Calculated properties

| formula | symmetry | case | method | remark | result |
|---|---|---|---|---|---|
| PbSn | Pm3̄m | - | WC | - | electronic density of states near the Fermi level (within about 0.2 eV) 0.597 states/eV per atom |
| ZrNb2 | Fd-3m | on the lattice of ZrV2 | DFT-r2SCAN | - | electronic density of states near the Fermi level (within about 0.2 eV) 1.294 states/eV per atom |
| Ru₇Pt₃ | Amm2 | - | DFT-PBEsol | - | electronic density of states near the Fermi level (within about 0.2 eV) 1.019 states/eV per atom |
| NbZr₃Si₄ | Pmmm | - | DFT-r2SCAN | - | electronic density of states near the Fermi level (within about 0.2 eV) 0.413 states/eV per atom |
| DyPtBi | F4̄3m | - | LDA+U | - | electronic density of states near the Fermi level (within about 0.2 eV) 2.500 states/eV per atom; mean carrier speed at the Fermi energy 0.425 10⁵ m/s; DOS spin polarization near E_F -95.68 %; largest atomic spin magnetic moment 4.837 μ_B |
| CuZn | P4/mmm | - | DFT-PBEsol | - | electronic density of states near the Fermi level (within about 0.2 eV) 0.250 states/eV per atom; mean carrier speed at the Fermi energy 13.34 10⁵ m/s; ΔE relative to the CuPt-type structure -33.16 meV atom⁻¹ |
| TiN (titanium nitride) | - | ε = +2% along [001], all other strain components zero | PW91 | - | electronic density of states near the Fermi level (within about 0.2 eV) 0.442 states/eV per atom; mean carrier speed at the Fermi energy 6.761 10⁵ m/s; strain energy 6.202 meV atom⁻¹; stress along the uniaxial loading direction (positive for tension) 10.21 GPa |
| InAlNAs | R3m | at the lattice parameters of InGaNAs | DFT-PBE | - | electronic density of states near the Fermi level (within about 0.2 eV) 0.307 states/eV per atom |
| HfSnSe₄ | P4̄m2 | - | rSCAN | - | electronic density of states near the Fermi level (within about 0.2 eV) 0.151 states/eV per atom |
| NiCuSn | P3m1 | - | DFT-PBEsol | - | electronic density of states near the Fermi level (within about 0.2 eV) 0.563 states/eV per atom |
| TaWS₄ | P6̄m2 | ε_biax = +0.5% in the (0001) plane | DFT (LDA) | - | electronic density of states near the Fermi level (within about 0.2 eV) 0.392 states/eV per atom |
| AlVAs2Br2 | I-4m2 | +3% biaxial strain in the (001) plane, other dimensions held | DFT-PBEsol | doubtful | electronic density of states near the Fermi level (within about 0.2 eV) 1.105 states/eV per atom; strain energy 18.46 meV atom⁻¹; half-trace of the in-plane stress tensor (compression negative) 3.951 GPa |
| MoAg | Cmmm | ε_biax = +2% in the (100) plane | RPBE | - | electronic density of states near the Fermi level (within about 0.2 eV) 0.715 states/eV per atom; mean carrier speed at the Fermi energy 5.508 10⁵ m/s |
| VRu5Co4 | P4/mmm | on the lattice of VFe5Co4 | revPBE | - | electronic density of states near the Fermi level (within about 0.2 eV) 1.217 states/eV per atom; DOS spin polarization near E_F -44.84 %; largest atomic spin magnetic moment 1.321 μ_B |
| ordered Cd₀.₅Hg₀.₅Te | P6̄m2 | - | revTPSS | doubtful | electronic density of states near the Fermi level (within about 0.2 eV) 0.181 states/eV per atom |
| PdTe₂ (palladium ditelluride) | P3̄m1 | - | DFT (LDA) | - | electronic density of states near the Fermi level (within about 0.2 eV) 0.510 states/eV per atom |
| CoSBr | Pmmn | - | rev-vdW-DF2 | - | electronic density of states near the Fermi level (within about 0.2 eV) 0.276 states/eV per atom |
| HfSiCSn | Pmm2 | - | MS2 | - | electronic density of states near the Fermi level (within about 0.2 eV) 0.713 states/eV per atom; mean carrier speed at the Fermi energy 3.287 10⁵ m/s |
| Co₃NiSi₄ | R3 | -1.5% uniaxial deformation along [11̄00] | DFT-PBEsol | - | electronic density of states near the Fermi level (within about 0.2 eV) 0.391 states/eV per atom; strain energy 2.433 meV atom⁻¹; stress along the uniaxial loading direction (positive for tension) -4.874 GPa |
| NiMo₂ | Fm3̄m | - | DFT-PBE | - | electronic density of states near the Fermi level (within about 0.2 eV) 1.328 states/eV per atom; mean carrier speed at the Fermi energy 3.486 10⁵ m/s |
| TaNb2P3 | P-6m2 | - | DFT-r2SCAN | - | electronic density of states near the Fermi level (within about 0.2 eV) 0.171 states/eV per atom |
| trigonal BaSi2 | P-3m1 | at 2 GPa | DFT-r2SCAN | - | electronic density of states near the Fermi level (within about 0.2 eV) 0.350 states/eV per atom |
| Be5Hf | P6/mmm | - | DFT-PBE | - | electronic density of states near the Fermi level (within about 0.2 eV) 0.229 states/eV per atom; G_VRH 116.7 GPa; polycrystalline Young's modulus (Hill) 270.2 GPa; c11 256.7 GPa; c12 87.17 GPa; c13 54.62 GPa |
| Pt3NiAl4 | R3 | -0.5% biaxial strain in the (0001) plane | DFT (LDA) | - | electronic density of states near the Fermi level (within about 0.2 eV) 0.182 states/eV per atom; strain energy 0.725 meV atom⁻¹; half-trace of the in-plane stress tensor (compression negative) -1.718 GPa |
| orthorhombic nickel germanide | Pnma | - | RPBE | - | electronic density of states near the Fermi level (within about 0.2 eV) 0.294 states/eV per atom |
| TiMoAl₆ | C2/m | - | MS2 | - | electronic density of states near the Fermi level (within about 0.2 eV) 0.204 states/eV per atom |
| InAlSTe2 | - | sheet | DFT-PBE | - | electronic density of states near the Fermi level (within about 0.2 eV) 0.288 states/eV per atom |
| MnP-type platinum silicide | - | at 3 GPa | DFT-PBEsol | - | electronic density of states near the Fermi level (within about 0.2 eV) 0.229 states/eV per atom |
| Nb₄CP₃ | Pmmm | at 5 GPa | PW91 | - | electronic density of states near the Fermi level (within about 0.2 eV) 0.556 states/eV per atom |
| Cu₅In₄Sn | Cm | - | DFT-r2SCAN | - | electronic density of states near the Fermi level (within about 0.2 eV) 0.276 states/eV per atom |
| Pb₂FeTaO₆ (lead iron tantalate) | P4/mmm | - | DFT-PBEsol | not the ground state | electronic density of states near the Fermi level (within about 0.2 eV) 0.307 states/eV per atom; DOS spin polarization near E_F -49.26 %; G_VRH 76.09 GPa; polycrystalline Young's modulus (Hill) 193.0 GPa; c11 321.6 GPa; c12 97.02 GPa |
| AgCu2Sb | F-43m | - | SCAN | - | electronic density of states near the Fermi level (within about 0.2 eV) 0.287 states/eV per atom; mean carrier speed at the Fermi energy 6.277 10⁵ m/s |